[HSE06 hybrid DFT] Al vacancy close to the Si₃N₄/Al₀.₂₅Ga₀.₇₅N interface for the two polar orientations of Al₀.₂₅Ga₀.₇₅N, 3.9 Å deep in Al₀.₂₅Ga₀.₇₅N from interface 2, the N-polar (000-1) face of Al₀.₂₅Ga₀.₇₅N in contact with Si₃N₄, 4-fold N coordinated (remark: one site in one model; a nearby site is lower; a lower state of another sort isn't counted; the defect moves or rebonds away from this site; not converged with the cell's size; this method missed its lab check): thermodynamic charge-state transition energy (-2/-3) from the valence band top of Al₀.₂₅Ga₀.₇₅N = 2.37 eV, (-2/-3) charge transition level below the CBM of Al₀.₂₅Ga₀.₇₅N = 1.35 eV, (-2/-3) charge transition level above the VBM of amorphous Si₃N₄ = 1.94 eV, E_C − E_t (-2/-3, a-Si₃N₄) = 2.50 eV